DFT results

(110) B$_{36}$CSc$_{2}$Si$_{9}$ surface (Cm, #8), outermost layer SiB$_{2}$, subsurface 2 B and, on the other side, outermost layer B, subsurface Sc
functional: r2SCAN meta-GGA
mean surface energy γ: 2.38 J/m2
half the trace of the mean surface stress tensor (tensile positive): 1.6 N/m

(001) AuNbPd$_{6}$ surface (P4/mmm, #123), outermost layer PdAu, subsurface 2 Pd and, on the other side, outermost layer 2 Pd, subsurface NbPd
functional: r2SCAN meta-GGA
mean surface energy γ: 1.42 J/m2
half the trace of the mean surface stress tensor (tensile positive): 1.4 N/m

(103) AgBS$_{2}$ surface (I$\bar{4}$2d, #122), outermost layer a half layer of S, subsurface Ag
functional: r2SCAN meta-GGA
mean surface energy γ: 0.32 J/m2
unoccupied surface-state position below the conduction band edge: 0.58 eV
half the trace of the mean surface stress tensor (tensile positive): 0.5 N/m

Y2FeGa8 (P4/mmm), (001) surface, ending in 2 Ga over Fe and, on the other side, ending in YGa over 2 Ga and YGa
functional: r2SCAN meta-GGA
mean surface energy γ: 1.10 J/m2
half the trace of the mean surface stress tensor (tensile positive): 1.6 N/m

(0001) Al$_{9}$LaNi$_{3}$ surface (R32, #155), outermost layer La$_{2}$Al$_{3}$, subsurface 3 Al and, on the other side, outermost layer 3 Al, subsurface 3 Ni
functional: r2SCAN meta-GGA
mean surface energy γ: 1.50 J/m2
half the trace of the mean surface stress tensor (tensile positive): 1.4 N/m

(001) Ag$_{3}$F$_{6}$Mg surface (P2$_{1}$/c, #14), outermost layer 2 F, subsurface AgMg and, on the other side, outermost layer F, subsurface Ag
functional: r2SCAN meta-GGA
mean surface energy γ: 0.46 J/m2
half the trace of the mean surface stress tensor (tensile positive): 0.1 N/m

(110) Cr$_{3}$NRh surface (Pm$\bar{3}$m, #221), outermost layer 2 Cr, subsurface CrRhN and, on the other side, outermost layer CrRhN, subsurface 2 Cr
functional: r2SCAN meta-GGA
mean surface energy γ: 2.37 J/m2
half the trace of the mean surface stress tensor (tensile positive): 2.1 N/m

(110) O$_{20}$ScZr$_{9}$ surface (P1, #1), outermost layer 5 O, subsurface 5 Zr and, on the other side, outermost layer 5 O, subsurface ScZr$_{4}$
functional: r2SCAN meta-GGA
mean surface energy γ: 1.14 J/m2
half the trace of the mean surface stress tensor (tensile positive): 0.8 N/m

(100) Fe$_{2}$Hf$_{3}$Zr$_{2}$ surface (C2/m, #12), outermost layer Hf, subsurface Hf and Zr and, on the other side, outermost layer Hf, subsurface Zr
functional: r2SCAN meta-GGA
mean surface energy γ: 1.80 J/m2
half the trace of the mean surface stress tensor (tensile positive): 1.3 N/m

(10$\bar{1}$0) BFeTa surface (P$\bar{6}$2m, #189), outermost layer Fe, subsurface B and, on the other side, outermost layer BFeTa, subsurface Fe
functional: r2SCAN meta-GGA
mean surface energy γ: 3.49 J/m2
half the trace of the mean surface stress tensor (tensile positive): 3.1 N/m

Zr13S24 (P-1), (110) surface, ending in 12 S over 12 Zr and, on the other side, ending in Zr over 12 S
functional: r2SCAN meta-GGA
mean surface energy γ: 0.21 J/m2
half the trace of the mean surface stress tensor (tensile positive): -0.1 N/m

(001) Ba$_{2}$MnS$_{3}$ surface (Pnma, #62), outermost layer Ba, subsurface S and, on the other side, outermost layer Mn, subsurface S
functional: r2SCAN+rVV10
mean surface energy γ: 0.66 J/m2
half the trace of the mean surface stress tensor (tensile positive): 0.5 N/m

(10$\bar{1}$0) In$_{3}$Pt$_{2}$ surface (P$\bar{3}$m1, #164), outermost layer PtIn, subsurface PtIn and, on the other side, outermost layer In, subsurface PtIn
functional: r2SCAN meta-GGA
mean surface energy γ: 1.03 J/m2
half the trace of the mean surface stress tensor (tensile positive): 1.5 N/m

(001) Ca$_{3}$O$_{12}$V$_{4}$Y surface (Pm, #6), outermost layer 2 O, subsurface Y and, on the other side, outermost layer 2 O, subsurface Ca, O, 2 V, O, Ca, 2 O and 2 O
functional: r2SCAN meta-GGA
mean surface energy γ: 1.34 J/m2
half the trace of the mean surface stress tensor (tensile positive): -0.3 N/m

(10$\bar{1}$0) Mg$_{2}$PtSi surface (P6$_{3}$/mmc, #194), outermost layer 2 Si, subsurface Mg$_{2}$Pt and, on the other side, outermost layer Mg$_{2}$Pt, subsurface Mg$_{2}$Pt
functional: r2SCAN meta-GGA
mean surface energy γ: 1.28 J/m2
half the trace of the mean surface stress tensor (tensile positive): 1.1 N/m

(021) Al$_{7}$BN$_{8}$ surface (Cm, #8), outermost layer Al$_{3}$BN$_{4}$, subsurface Al$_{4}$N$_{3}$ and, on the other side, outermost layer N, subsurface Al$_{4}$N$_{3}$
functional: r2SCAN meta-GGA
mean surface energy γ: 2.03 J/m2
position of filled surface states above the valence band edge: 0.97 eV
unoccupied surface-state position below the conduction band edge: 1.34 eV
half the trace of the mean surface stress tensor (tensile positive): -1.6 N/m

(01$\bar{1}$20) As$_{4}$CdGa$_{4}$Se surface (R3m, #160), outermost layer As4CdGa4Se, subsurface As4CdGa4Se
functional: r2SCAN meta-GGA
mean surface energy γ: 0.62 J/m2
half the trace of the mean surface stress tensor (tensile positive): 0.4 N/m

(001) HfS$_{6}$Zr surface (Pm, #6), outermost layer 2 S, subsurface Hf and, on the other side, outermost layer 2 S, subsurface Zr
functional: r2SCAN+rVV10
mean surface energy γ: 0.17 J/m2
energy per unit area to cleave the crystal: 21.5 meV/Å^2
half the trace of the mean surface stress tensor (tensile positive): -0.1 N/m

(10$\bar{1}$0) CuIrMg$_{3}$PdY$_{3}$ surface (P$\bar{6}$, #174), outermost layer a half layer of Mg, subsurface MgCu and, on the other side, outermost layer a half layer of Mg, subsurface Pd
functional: r2SCAN meta-GGA
mean surface energy γ: 1.10 J/m2
half the trace of the mean surface stress tensor (tensile positive): 0.6 N/m

(110) As$_{4}$BeCdSn$_{2}$ surface (I$\bar{4}$2m, #121), outermost layer a half layer of As, subsurface 2 Sn and, on the other side, outermost layer a half layer of As, subsurface BeCdAs$_{2}$
functional: r2SCAN+rVV10
mean surface energy γ: 0.98 J/m2
half the trace of the mean surface stress tensor (tensile positive): 0.8 N/m

(011) CuP$_{3}$Si$_{2}$ surface (Imm2, #44), outermost layer Cu, subsurface P and, on the other side, outermost layer P, subsurface Si
functional: r2SCAN meta-GGA
mean surface energy γ: 1.13 J/m2
half the trace of the mean surface stress tensor (tensile positive): 1.2 N/m

(101) Ge$_{2}$Ni$_{3}$ surface (Pmma, #51), outermost layer Ge, subsurface 2 Ni and, on the other side, outermost layer Ge, subsurface Ni
functional: r2SCAN meta-GGA
mean surface energy γ: 1.67 J/m2
half the trace of the mean surface stress tensor (tensile positive): 1.9 N/m

Ca4RuO6 (R-3c), (01-12) surface, ending in O over 2 Ca and, on the other side, ending in O over Ca
functional: r2SCAN meta-GGA
mean surface energy γ: 1.34 J/m2
half the trace of the mean surface stress tensor (tensile positive): 1.3 N/m

(110) Cu$_{2}$GeHgSSe$_{3}$ surface (Cm, #8), outermost layer a half layer of Hg, subsurface Se and Cu
functional: r2SCAN meta-GGA
mean surface energy γ: 0.38 J/m2
half the trace of the mean surface stress tensor (tensile positive): 0.0 N/m

(010) As$_{3}$In$_{5}$S$_{3}$ surface (Pmm2, #25), outermost layer InAs, subsurface InAs and InS and, on the other side, outermost layer InAs, subsurface InS
functional: r2SCAN+rVV10
mean surface energy γ: 0.67 J/m2
half the trace of the mean surface stress tensor (tensile positive): 0.3 N/m

(10$\bar{1}$0) Mn$_{2}$Na$_{14}$O$_{9}$ surface (P$\bar{3}$, #147), outermost layer Na$_{2}$O, subsurface Na$_{2}$O and Na$_{2}$O and, on the other side, outermost layer Na$_{2}$MnO$_{2}$, subsurface NaO
functional: r2SCAN+U
mean surface energy γ: 0.70 J/m2
position of filled surface states above the valence band edge: 0.17 eV
unoccupied surface-state position below the conduction band edge: 0.25 eV
half the trace of the mean surface stress tensor (tensile positive): 0.4 N/m

(100) F$_{3}$NSr$_{3}$ surface (Pm$\bar{3}$m, #221), outermost layer SrF$_{2}$, subsurface Sr$_{2}$NF and, on the other side, outermost layer Sr$_{2}$NF, subsurface SrF$_{2}$
functional: r2SCAN meta-GGA
mean surface energy γ: 0.45 J/m2
unoccupied surface-state position below the conduction band edge: 0.57 eV
half the trace of the mean surface stress tensor (tensile positive): 1.1 N/m

(001) AgPdPtZn surface (P4mm, #99), outermost layer Pd, subsurface Zn and, on the other side, outermost layer Ag, subsurface Pt
functional: r2SCAN meta-GGA
mean surface energy γ: 1.38 J/m2
half the trace of the mean surface stress tensor (tensile positive): 1.3 N/m

ErMgPd (P-62m), (11-20) surface, ending in half a plane of Mg over 2 Er and, on the other side, ending in half a plane of Mg over 2 Mg
functional: r2SCAN meta-GGA
mean surface energy γ: 1.15 J/m2
half the trace of the mean surface stress tensor (tensile positive): 1.4 N/m

URhSn (P-62m), (11-21) surface, ending in RhSn over U and, on the other side, ending in 2 Rh over 2 U
functional: r2SCAN meta-GGA
mean surface energy γ: 1.15 J/m2
half the trace of the mean surface stress tensor (tensile positive): 1.3 N/m

SrCu(SeO3)2 (C2/c), (201) surface, ending in half a plane of Sr over SeO
functional: r2SCAN meta-GGA
mean surface energy γ: 0.34 J/m2
position of filled surface states above the valence band edge: 0.36 eV
half the trace of the mean surface stress tensor (tensile positive): -0.2 N/m

(001) IrPtSn$_{2}$Sr surface (P4/nmm, #129), outermost layer Sn, subsurface 2 Pt and, on the other side, outermost layer Sr, subsurface Ir
functional: r2SCAN meta-GGA
mean surface energy γ: 1.05 J/m2
half the trace of the mean surface stress tensor (tensile positive): 1.5 N/m